* free-standing ZrO₂ slab (parent phase: monoclinic P21/c, orientation: (1̄11), cation layers: 6), clean surfaces, 1 substitutional Sn for Zr in a 44 Å² lateral cell, dopants at the film centre: r²SCAN+rVV10 (remark: not checked against measurements) solution energy (taking up rutile SnO2 and giving off monoclinic ZrO2) 0.534 eV per Sn, absolute difference in vacuum-level step between the doped and undoped films 0.01 eV